DFT results

VMn₂Zn (P4/mmm), (110) slab, 8.2 Å film / EV93 (remark: doubtful) / average DOS within approximately ±0.2 eV of the Fermi level 0.643 states/eV per atom / spin polarization P close to the Fermi level -41.81 % / maximum site-projected spin moment 2.956 μ_B